DFT results

Crystal  Case  Method  Remark  Closest chromium–zinc distance, charge state -1 [Å]
ZnTe  Cr interstitial  DD-RSH-CAM  the guest may have taken a host atom's site  2.62